Simulation summary

Within r²SCAN+rVV10, the band of the antisymmetric C-H stretch of CH3 bonded to C (2 modes per cell) at the reacting site after the step O-H* + O-Si(nPr)Cl2* → (O)2Si(nPr)Cl* + HCl (earlier: Si(nPr)Cl3 binds at O-H and loses Cl as HCl) on amorphous SiO2 surface carrying 4.1 × 10¹⁴ OH/cm² (simulation cell of 1.5 nm²) (remark: one small patch, and a learned potential made the glass; the product may have lower forms) is found to have an average interatomic distance in the bonds that stretch of 1.093 Å and a Cartesian spring constant between the bonded atoms along the internuclear axis of 29.8 eV/Å².